Computed values

* SbCl2(PH3)⁺ formation from gas-phase SbCl3(PH3) (e⁻ + SbCl3(PH3) → SbCl2(PH3)⁺ + Cl + 2e⁻): r2SCAN-D4//ωB97X-D3(BJ) (remark: not checked against measurements) thermochemical reaction threshold ΔE(0 K) 10.18 eV
* monoclinic ZrO2 in P21/c, Bi on Zr's site: DD-RSH-CAM (remark: spin-orbit coupling matters here, and is left out; this method missed its lab check) (+1/-1) charge transition level above the VBM 2.65 eV, (+1/-1) charge transition level below the CBM 3.64 eV
* SiI3CH3(ads) → CH3(ads) + SiI3(ads) on PtSi(011) with Si termination, axes b < a < c: harmonic transition-state theory on optB88-vdW//rev-vdW-DF2 (remark: the same calculation in rev-vdW-DF2 missed its lab check on barriers; a pose with a barely broken bond is lower; only an estimate, as no saddle converged; further bonds break past the saddle) log10 kb (s⁻¹ per site, unit coverages) at 300 °C -11.7
* ZrB2 in P6/mmm, Al migration by the interstitial mechanism: DFT-r2SCAN QB(Al, TS) from Bader charge analysis 1.74 e, transition-state aluminum magnetic moment 0.0 μ_B, relaxation volume ΔV_rel at the transition state 18.9 Å3, shortest Al–B separation in the transition-state geometry 1.94 angstrom, shortest Al–Zr separation in the transition-state geometry 2.19 angstrom